Calculated properties

formula; symmetry; case; theory; remark; result
reaction in which HF, acting with the H₃O⁺ cation, splits the Y–O bond of Y(OH)₂(H₂O)–OSi(OH)₃ (a cluster model of yttrium silicate) in water; -; route starting with metal binding of the new group, in 1 M pre-associated etchant with 3 extra explicit solvent waters; B3LYP-D4/C-PCM; "this method missed its lab check; the metal has fewer neighbors than in many solids, so may react far more easily than its film; the metal may hold too few waters; ωB97M-V's barriers on metals are below measured ones; forms with a further bridge, which can be much lower, were left out"; Gibbs energy rise at 25 °C (between the two points that set ωB97M-V's barrier) 32.8 kJ/mol
rhodium metal; Fm3̄m; Rh-site Pd at the energy barrier top for 1/6[112̄] shear on (111); PBEsol on r2SCAN geometries; not checked against measurements; segregation energy (on the site nearest the fault plane, negative if bound) -0.109 eV
amorphous SiO₂ (low density); -; one NH3 molecule, in the ring of 9 Si and 9 O forming one cell's limiting constriction, whose centre lies 2.26 Å from the nearest atom of the undistorted network, shortest contact 2.16 Å for H···O; PBE0-D3(BJ) on r2SCAN+rVV10 geometries; "not checked against measurements; the glass is a bond-switching model; a lower path may be missing"; "barrier to permeation (highest point of the easiest path through the glass, relative to the free gas) 0.25 eV; barrier to diffusion (highest point of the easiest path through the glass, relative to the lowest site) 1.00 eV"
gaseous POI2; -; name: diiodooxophosphorus; r2SCAN-D4//ωB97X-D3(BJ); not checked against measurements; "vertical ionization energy 8.94 eV; adiabatic ionization energy 8.29 eV; vertical electron affinity 2.79 eV; adiabatic electron affinity 3.63 eV; anion vertical detachment energy 3.85 eV"
HfZrO4; Pc; Pt on Hf's site, net spin 0 μB at charge -2 and 1 μB at charge -3, in a metastable form at charge -3; DFT (r2SCAN); "one charge is never the lowest (negative U); from an extrapolated curve; such barriers missed their lab check, and real ones can be far lower"; Marcus capture barrier (electron capture at charge -2) 0.11 eV
amorphous InGaO_x (In/Ga = 1/5); -; O atom (bonded to 3 Ga at 1.84 to 1.95 Å) (the lower in coupling of 2 such), defect-free quenched configuration #2; LAK on r2SCAN geometries; "such values missed their lab check; a learned potential made the glass"; quadrupole coupling C_Q of ¹⁷O 4.62 MHz
amorphous Ga2O3; -; O atom (of those within 4 Å) whose 1s level changes most at an O vacancy (charge 0); r2SCAN with half a core hole; "such values missed their lab check; a learned potential made the glass; some sites include a lasting rearrangement of the glass"; "centroid of the O K-edge absorption (over 528 to 548 eV, with 1 eV broadening, calibrated to ZnO's measured peak, mean over 17 sites) 539.16 eV; centroid of the O K-edge absorption (over 528 to 548 eV, with 1 eV broadening, calibrated to ZnO's measured peak, lowest of 17 sites) 538.60 eV; centroid of the O K-edge absorption (over 528 to 548 eV, with 1 eV broadening, calibrated to ZnO's measured peak, highest of 17 sites) 539.60 eV; scatter (1σ) of the centroid of the O K-edge absorption (over 17 sites) 0.33 eV; centroid of the O K-edge absorption (over 528 to 548 eV, with 1 eV broadening, calibrated to ZnO's measured peak, mean over the 12 sites where it's bonded to 3 Ga) 539.20 eV; centroid of the O K-edge absorption (over 528 to 548 eV, with 1 eV broadening, calibrated to ZnO's measured peak, mean over the 3 sites where it's bonded to 4 Ga) 539.18 eV"
isolated neutral P–Fe atom pair; -; lowest-lying state found, unrestricted orbitals; scalar-relativistic r2SCAN; -; "expectation value of S² (0.5 Å apart) 3.75; expectation value of S² (0.6 Å apart) 0.76; expectation value of S² (0.7 Å apart) 3.76; expectation value of S² (0.8 Å apart) 3.76; expectation value of S² (0.9 Å apart) 0.77; expectation value of S² (1 Å apart) 0.78"